wurtzite GaN (space group P6_3mc), Pt_Ga, charge +1, spin 1, about Cs symmetry, nucleus: Ga with 4 N at 1.93 to 1.96 Å, 3.22 Å from the atom with the most spin / DD-PBE0 on HSE06 geometries (remark: the ground state is unsure) / ⁶⁹Ga nuclear quadrupole coupling eQV_zz/h: 9.74 MHz / spin-up minus spin-down electron count in the atom's Voronoi cell: 0.002 electrons
β-Ga2O3 (space group C2/m), Mg_Ga–Be_Ga complex, charge -1, spin 1/2, on the Ga site with 4 O at a mean 1.84 Å and the Ga site with 6 O at a mean 2.00 Å, about C1 symmetry, nucleus: Ga with 4 O at 1.81 to 1.91 Å, 1.91 Å from the atom with the most spin / PBEsol on HSE06 geometries / ⁶⁹Ga nuclear quadrupole coupling eQV_zz/h: 24.2 MHz / spin-up minus spin-down electron count in the atom's Voronoi cell: -0.005 electrons